| formula | symmetry | method | theoretical band gap Eg [eV] |
|---|---|---|---|
| monoclinic AuMnTe4 | P2/m | HSE | 0.0 |